Computed values

With HSE06+SOC, we obtain for positive charge carriers (holes) in CaBi$_2$Se$_4$ (R$\bar{3}$m) a Seebeck coefficient (1e+18 cm⁻³ doping, 900 K) of 60 μV K⁻¹ and a Seebeck coefficient (1e+21 cm⁻³ doping, 900 K) of 90 μV K⁻¹. With r2SCAN+SOC, we obtain for holes in Bi2Ge3Te6 (R3m) (remark: The undoped crystal's own electrons and holes change the coefficient by 10 μV/K or more up to 10²⁰ per cm³ at 300 K, up to 10²⁰ at 600 K and up to 10²⁰ at 900 K, and the second set's often at heavier doping and lower temperature too. Those values, of which some even have their sign reversed, hang on the overlap, and on giving electrons and holes the same relaxation time. r2SCAN can close a real gap. HSE06 gives these bands no gap) a Seebeck coefficient (1e+18 cm⁻³ doping, 900 K) of -20 μV K⁻¹, a Seebeck coefficient (1e+19 cm⁻³ doping, 900 K) of -19 μV K⁻¹ and a Seebeck coefficient (1e+20 cm⁻³ doping, 900 K) of -3 μV K⁻¹. With HSE06+SOC, we obtain for negative charge carriers (e⁻) in Sr$_5$Ta$_4$O$_{15}$ (P$\bar{3}$c1) a Seebeck coefficient (1e+18 cm⁻³ doping, 900 K) of -720 μV K⁻¹, a Seebeck coefficient (1e+19 cm⁻³ doping, 900 K) of -522 μV K⁻¹, a Seebeck coefficient (1e+20 cm⁻³ doping, 900 K) of -330 μV K⁻¹ and a Seebeck coefficient (1e+21 cm⁻³ doping, 900 K) of -167 μV K⁻¹. Calculations on holes in LaO(NO3) (Pcca) with HSE06+SOC yield a Seebeck coefficient (1e+18 cm⁻³ doping, 900 K) of 848 μV K⁻¹, a Seebeck coefficient (1e+19 cm⁻³ doping, 900 K) of 649 μV K⁻¹, a Seebeck coefficient (1e+20 cm⁻³ doping, 900 K) of 451 μV K⁻¹ and a Seebeck coefficient (1e+21 cm⁻³ doping, 900 K) of 251 μV K⁻¹. With HSE06+SOC, we obtain for negative charge carriers (e⁻) in melilite-type La$_2$Be$_2$GeO$_7$ a Seebeck coefficient (1e+18 cm⁻³ doping, 900 K) of -557 μV K⁻¹, a Seebeck coefficient (1e+19 cm⁻³ doping, 900 K) of -360 μV K⁻¹, a Seebeck coefficient (1e+20 cm⁻³ doping, 900 K) of -176 μV K⁻¹ and a Seebeck coefficient (1e+21 cm⁻³ doping, 900 K) of -51 μV K⁻¹. With r2SCAN+SOC, we obtain for negative charge carriers (e⁻) in Pb$_5$Zr$_2$Ti$_3$O$_{15}$ (Pmm2) a Seebeck coefficient (1e+18 cm⁻³ doping, 900 K) of -727 μV K⁻¹, a Seebeck coefficient (1e+19 cm⁻³ doping, 900 K) of -528 μV K⁻¹, a Seebeck coefficient (1e+20 cm⁻³ doping, 900 K) of -329 μV K⁻¹ and a Seebeck coefficient (1e+21 cm⁻³ doping, 900 K) of -126 μV K⁻¹. With HSE06+SOC, we obtain for negative charge carriers (e⁻) in β-GaSe (P6$_3$/mmc) a Seebeck coefficient (1e+21 cm⁻³ doping, 900 K) of -128 μV K⁻¹. With HSE06+SOC, we obtain for negative charge carriers (e⁻) in MgS (R3m) a Seebeck coefficient (1e+18 cm⁻³ doping, 900 K) of -471 μV K⁻¹, a Seebeck coefficient (1e+19 cm⁻³ doping, 900 K) of -276 μV K⁻¹ and a Seebeck coefficient (1e+20 cm⁻³ doping, 900 K) of -118 μV K⁻¹. Calculations on holes in Ba3Si2As4 (C2/c) with r2SCAN+SOC (remark: The undoped crystal's own electrons and holes change the coefficient by 10 μV/K or more up to 10¹⁹ per cm³ at 900 K, and the second set's often at heavier doping and lower temperature too. Those values hang on the gap, and on giving electrons and holes the same relaxation time. r2SCAN usually makes a gap too narrow. HSE06 gives these bands a gap of 1.32 eV) yield a Seebeck coefficient (1e+18 cm⁻³ doping, 900 K) of 117 μV K⁻¹. Calculations on negative charge carriers (e⁻) in La$_2$Cu$_2$O$_2$TeSe (P4mm) with HSE06+SOC yield a Seebeck coefficient (1e+18 cm⁻³ doping, 900 K) of -664 μV K⁻¹, a Seebeck coefficient (1e+19 cm⁻³ doping, 900 K) of -467 μV K⁻¹, a Seebeck coefficient (1e+20 cm⁻³ doping, 900 K) of -281 μV K⁻¹ and a Seebeck coefficient (1e+21 cm⁻³ doping, 900 K) of -147 μV K⁻¹. With HSE06+SOC, we obtain for electrons in tetragonal K2SnCl6 (P4/mnc) a Seebeck coefficient (1e+21 cm⁻³ doping, 900 K) of -55 μV K⁻¹. Calculations on holes in BaF4 (P21/m) with HSE06+SOC yield a Seebeck coefficient (1e+18 cm⁻³ doping, 900 K) of 856 μV K⁻¹, a Seebeck coefficient (1e+19 cm⁻³ doping, 900 K) of 657 μV K⁻¹, a Seebeck coefficient (1e+20 cm⁻³ doping, 900 K) of 459 μV K⁻¹ and a Seebeck coefficient (1e+21 cm⁻³ doping, 900 K) of 259 μV K⁻¹.